Computed values

- Ca<sub>2</sub>GaPbN [P2<sub>1</sub>/m]: DFT (r2SCAN) ρ 5.48 g/cm³, cohesive energy of the solid 3.47 eV/atom, total DOS at the Fermi energy 0.282 per eV per atom